## the gas-phase dissociation SiEt(NMe2)3⁺ → Si(NMe2)3⁺ + C2H5
ωB97M-V//ωB97X-D3(BJ) results
remark: not checked against measurements
dissociation energy at 0 K: 1.37 eV

## gas-phase dissociation AlH2(OEt)⁺ → AlH2⁺ + OEt
ωB97M-V//ωB97X-D3(BJ) results
remark: not checked against measurements; a structure keeps a stray imaginary mode
dissociation energy at 0 K: 2.34 eV

## gas-phase dissociation SiCl(NMe2)2⁻ → SiCl(NMe2) + NMe2⁻
ωB97M-V//ωB97X-D3(BJ) results
remark: not checked against measurements
dissociation energy at 0 K: 3.07 eV

## gas-phase dissociation CHF2OCH3⁺ → CHF2 + OCH3⁺ (rearranged), parent molecule: difluoromethyl methyl ether
ωB97M-V//ωB97X-D3(BJ) results
remark: not checked against measurements
dissociation energy at 0 K: 0.50 eV

## dissociation of InBr⁻ into In and Br⁻ in the gas phase
ωB97M-V//ωB97X-D3(BJ) results
remark: not checked against measurements
dissociation energy at 0 K: 1.08 eV

## the gas-phase dissociation Rh(acac)(chd)⁺ → Rh(acac) + chd⁺, acac: acetylacetonato, chd: 1,3-cyclohexadiene
ωB97M-V//ωB97X-D3(BJ) results
remark: not checked against measurements; a ground state's spin is unsure; spin-contaminated
dissociation energy at 0 K: 3.91 eV

## I atom loss from gas-phase GeClI2⁻ to give GeClI⁻
ωB97M-V//ωB97X-D3(BJ) results
remark: not checked against measurements
dissociation energy at 0 K: 2.97 eV

## Br⁺ formation from HfBr⁺ by Hf loss in the gas phase
ωB97M-V//ωB97X-D3(BJ) results
remark: not checked against measurements; includes a large, rough spin-orbit shift; spin-contaminated; an atom's spin-orbit lowering may be too small
dissociation energy at 0 K: 9.05 eV

## the gas-phase dissociation OsOCl3⁻ → OsCl3⁻ + O
ωB97M-V//ωB97X-D3(BJ) results
remark: not checked against measurements
dissociation energy at 0 K: 5.28 eV

## gas-phase dissociation ZnEt(OSiMe3)⁺ → ZnEt⁺ + OSiMe3
ωB97M-V//ωB97X-D3(BJ) results
remark: not checked against measurements
dissociation energy at 0 K: 2.81 eV

## gas-phase dissociation tBu⁻ → CMe2 + CH3⁻, parent molecule: tert-butyl radical
ωB97M-V//ωB97X-D3(BJ) results
remark: not checked against measurements; a ground state's spin is unsure; the ion is at best metastable
dissociation energy at 0 K: 3.75 eV

## gas-phase dissociation Se(OH)(OEt)⁻ → Se(OEt) + OH⁻
ωB97M-V//ωB97X-D3(BJ) results
remark: not checked against measurements
dissociation energy at 0 K: 1.85 eV

## gas-phase dissociation HfMe(NMe2)2⁺ → Hf(NMe2)2 + CH3⁺
ωB97M-V//ωB97X-D3(BJ) results
remark: not checked against measurements
dissociation energy at 0 K: 7.10 eV

## gas-phase dissociation GaCl3(thf)⁻ (in loosely held pieces) → GaCl2(thf)⁻ (as loosely held pieces) + Cl, thf: tetrahydrofuran
ωB97M-V//ωB97X-D3(BJ) results
remark: not checked against measurements
dissociation energy at 0 K: 2.90 eV

## cleavage of free CHBrI⁺ into CHI and Br with the charge retained on the Br fragment
ωB97M-V//ωB97X-D3(BJ) results
remark: not checked against measurements; a ground state's spin is unsure
dissociation energy at 0 K: 6.78 eV

## CH3CFCH3⁺ formation from gaseous CH3CHFCH3⁺ by neutral loss of H, parent molecule: 2-fluoropropane
ωB97M-V//ωB97X-D3(BJ) results
remark: not checked against measurements
dissociation energy at 0 K: 0.32 eV